| Crystal | Space group | System | Functional | Remark | Result |
|---|---|---|---|---|---|
| CsRb2In9 | I-4m2 | - | PET-MAD-S 1.6 (machine-learned potential) | - | c44 14.14 GPa; highest phonon frequency at q = 0 for the cell used in the calculation 197.4 cm^-1; enthalpy of mixing ΔH_mix from the I-4m2 end members CsIn3 and RbIn3 3.585 meV/atom; ν_VRH 0.291; polycrystalline longitudinal sound velocity 2.837 km s⁻¹; isotropic aggregate VS 1.541 km s⁻¹ |
| Hf3Rh4In | R-3m | neutral point defect Va(Hf) (14-fold site), 32-atom host supercell | HSE06 | - | DOS within ~0.4 eV of EF 0.521 states/eV per atom |
| (010)-oriented Li3Tl2Br5 surface | C2/m | t_film = 8.3 Å | r²SCAN | - | electron affinity χ 2.45 eV |
| (110)-oriented ScZr3Cu4 surface | P4/mmm | t_film = 11.3 Å | r²SCAN-L | doubtful: it includes the strain energy of another functional's geometry | surface energy γ 1.52 J/m2 |
| ScAl3Ge2Se2 | I4/mmm | - | r²SCAN | - | formation energy from the elements -0.41 eV/atom |
| YIrZn | P31m | point defect Cd(Zn), on 1 of 9 sublattice sites | SCAN+rVV10 | - | DOS within ~0.4 eV of EF 0.432 states/eV per atom |
| (010)-oriented Ag2AsSe3 surface | Imm2 | t_film = 12.0 Å | HSE06 | doubtful | electron work function 5.56 eV |
| (110)-oriented Au3Sn2Bi2 surface | C2/m | t_film = 12.1 Å | HISS | - | computed VBM–CBM gap 0.00 eV |
| kesterite Cu2ZnGeTe4 | - | point defect Mn(Zn), on 1 of 4 sublattice sites | optB88-vdW | doubtful: it includes the strain energy of another functional's geometry | substitution energy 0.71 eV |
| RaCa2Sb2 | P-3m1 | - | PBEsol | - | formation energy from the elements -1.01 eV/atom |
| (100)-oriented SrZnAsF surface | P4/nmm | t_film = 6.1 Å | SevenNet-l3i5 (machine-learned potential) | - | surface energy γ 0.60 J/m2 |
| ZnCrPO5 | P-1 | neutral point defect Va(Zn), 32-atom supercell, elemental reference states | HSE06 | doubtful: it includes the strain energy of another functional's geometry | energy of formation 4.40 eV |
| VMoRu | P4/nmm | - | MACE-MPA-0 (machine-learned potential) | - | VRH shear modulus G 99.24 GPa; Young's modulus (Voigt–Reuss–Hill average) 267.1 GPa; c11 409.9 GPa; c12 220.1 GPa; c13 226.7 GPa; c33 438.4 GPa |
| Fe6CoSi | P4/mmm | - | r²SCAN+rVV10 | - | DOS within ~0.4 eV of EF 0.546 states/eV per atom; near-EF spin polarization -37.52 %; largest local magnetic moment (spin contribution) 2.669 μ_B |
| Mn4FePtNi4 | - | slab cut parallel to the (110) plane, approximately 9 Å thick, indexed in the ordered unit cell, with Pd on the outermost Mn sites | HSE06 | - | DOS within ~0.2 eV of EF 0.197 states/eV per atom; largest local magnetic moment (spin contribution) 4.170 μ_B |
| La3PSe2 | P-3m1 | - | r²SCAN | - | DOS within ~0.4 eV of EF 0.511 states/eV per atom |
| Ta3Mo | Fm-3m | - | LDA | - | DOS within ~0.4 eV of EF 1.109 states/eV per atom |
| (10-11)-oriented Pd2NiSn4 surface | R-3m | t_film = 7.2 Å | r²SCAN | - | average distance from each atom to its closest neighbor 2.637 angstrom; film thickness (nucleus to nucleus) 5.788 angstrom; minimum atomic pair distance r_min 2.540 angstrom |
| Ge13C | I-4m2 | neutral point defect Va(Ge) (site 5 of 7), 28-site supercell, μ_C at the C-rich limit | r²SCAN | - | energy of formation 2.82 eV |
| Zr6NO | P-31c | point defect F(O), on 1 of 4 sublattice sites | HSE06 | - | substitution energy 1.84 eV |
| (11-20)-oriented SrCrF6 surface | R-3m | t_film = 7.1 Å | vdW-DF2 | doubtful: it includes the strain energy of another functional's geometry | surface energy γ 0.28 J/m2 |
| ScFeIrRh | F-43m | - | PET-OMat-S (machine-learned potential) | - | formation energy from the elements -0.46 eV/atom |
| FeCoNi2 | P-3m1 | - | HISS | - | computed VBM–CBM gap 0.00 eV |
| (0001)-oriented PdAg3 surface | P63/mmc | t_film = 11.6 Å | HSE06 | doubtful | electron work function 4.47 eV |
| Sr2ScBiO6 | P21/c | - | SevenNet-0 (machine-learned potential) | - | bulk modulus 121 GPa |
| SrNi2P2 | I4/mmm | (100) surface, 7.8 Å film | HISS | - | DOS within ~0.2 eV of EF 0.381 states/eV per atom |
| Sc2CoAl8 | P4/mmm | - | r²SCAN | - | unit-cell edge length a 4.094 angstrom; unit cell dimension c 10.74 angstrom |
| (010)-oriented Cd4ZnSeTe4 surface | Cm | t_film = 6.7 Å | HSE06 | - | computed VBM–CBM gap 2.31 eV |
| Sn3Ge9Si2 | P1 | neutral Ge vacancy (site 4 of 9), 28-atom cell | BEEF-vdW | - | computed gap between the highest occupied and lowest unoccupied levels 0.000 eV |
| (11-20)-oriented Cd4ZnS4Se surface | R3m | t_film = 8.2 Å | LDA | doubtful: it includes the strain energy of another functional's geometry | surface energy γ 0.50 J/m2 |
| TiMo2S3Se3 | Cm | - | HSE06+D3 | - | atomic volume 19.3 Å³ per atom |
| CoIn6Bi2 | P-62m | - | PBEsol | - | formation energy from the elements 0.05 eV/atom |